DFT results

At the HSE06 on r²SCAN+rVV10 geometries level, centrosymmetric orthorhombic (Pbcn) Hf0.5Zr0.5O2 with Mg dopants on 6.25% and W dopants on 6.25% of the metal sites (stress-free, one quasi-random Hf14Zr14Mg2W2O64 cell) (remark: not checked against measurements) shows a calculated band-gap energy (counting any defect levels) of 4.33 eV. At the HSE06 on r²SCAN+rVV10 geometries level, wurtzite AlN alloyed with Ca and Zr at 16.7% and 16.7% of the cation sites, respectively ((0001) film at -3% biaxial strain, one quasi-random Al32Ca8Zr8N48 cell, lowest unconstrained path found for polarization reversal in 48 formula units) shows a calculated band-gap energy (at the transition state) of 3.08 eV. At the r²SCAN level, polar orthorhombic (Pca21) HfO2 with Ba on 6.25% of the cation sites and Nb on 12.5% of the cation sites (stress-free, one quasi-random Hf26Nb4Ba2O64 cell) (remark: not checked against measurements) shows a calculated band-gap energy (counting any defect levels) of 2.82 eV. At the LDA level, Al-substituted perovskite BaZrO3 (1 Al_Zr + 1 H_i per 8 f.u.) (lowest arrangement found, stress-free, space group P1) (remark: not checked against measurements) shows a calculated band-gap energy of 3.13 eV. According to r²SCAN, vacancy-compensated Al-doped Zn0.67Mg0.33O in the layered hexagonal phase, kept flat, with 12.5% Al and 6.25% vacancies per cation site (stress-free, one quasi-random Zn23Mg16Al6O48 cell) (remark: the same calculation in HSE06 missed its lab check) has a calculated band-gap energy (counting any defect levels) of 2.13 eV. According to LDA, a 0°-aligned CdCl2-on-HfSe2 heterobilayer with AbC-BcA stacking order (sites lettered from the bottom, anions in capitals, strained to a common lattice) (remark: not checked against measurements) has a calculated band-gap energy of 0.37 eV. At the DD-PBE0 on r²SCAN+rVV10 geometries level, an anatase-phase TiO2/HfO2 superlattice with (001) interfaces (5 and 1 cation planes in turn, stress-free, space group C2) (remark: not checked against measurements) shows a calculated band-gap energy of 3.51 eV. According to rev-vdW-DF2 with spin-orbit coupling, a bilayer of MoSSe (Se-Mo-S from the bottom) on MoSSe (S-Mo-Se from the bottom) in AbA BcB stacking (at +2% biaxial strain, sites lettered from the bottom, anions in capitals) (remark: not checked against measurements) has a calculated band-gap energy of 1.01 eV. At the HSE06 on r²SCAN+rVV10 geometries level, a PtSSe (S-Pt-Se from the bottom) on PtSe2 bilayer in AbC AbC stacking (sites lettered from the bottom, anions in capitals, strained to a common lattice) (remark: not checked against measurements) shows a calculated band-gap energy of 1.04 eV. According to HSE06 on r²SCAN+rVV10 geometries, polar orthorhombic (Pca21) Hf0.5Zr0.5O2 with La on 6.25% of the cation sites and H on 3.12% of the anion sites (stress-free, one quasi-random Hf15Zr15La2O62H2 cell, uniform polarization reversal through the tetragonal structure) has a calculated band-gap energy (at the transition state) of 5.63 eV. According to HSE06 on r²SCAN+rVV10 geometries, polar orthorhombic (Pca21) ZrO2 with Nb on 6.25% of the cation sites and N on 3.12% of the anion sites (stress-free, one quasi-random Zr30Nb2O62N2 cell) (remark: not checked against measurements) has a calculated band-gap energy (counting any defect levels) of 4.49 eV. According to DD-PBE0 on r²SCAN+rVV10 geometries, Sr5Ti4O13:La,Al (RP structure, 1 La_Sr and 1 Al_Ti per 2 f.u.) (lowest arrangement found, stress-free, space group C2) (remark: not checked against measurements) has a calculated band-gap energy of 3.28 eV. According to HSE06 on r²SCAN+rVV10 geometries, zinc blende Al0.75Sc0.25N with P on 4.17% of the anion sites (stress-free, one quasi-random Al36Sc12P2N46 cell) (remark: this method missed its lab check) has a calculated band-gap energy (counting any defect levels) of 3.24 eV. According to LDA, zinc blende Al0.75Sc0.25N with Mg on 4.17% of the cation sites and Si on 4.17% of the cation sites (stress-free, one quasi-random Al32Sc12Si2Mg2N48 cell) (remark: the same calculation in HSE06 missed its lab check) has a calculated band-gap energy (counting any defect levels) of 2.54 eV. According to HSE06 on r²SCAN+rVV10 geometries, monoclinic (P21/c) HfO2 with Al on 9.38% of the cation sites and V on 9.38% of the cation sites (stress-free, one quasi-random Hf26Al3V3O64 cell) (remark: not checked against measurements) has a calculated band-gap energy (counting any defect levels) of 3.40 eV.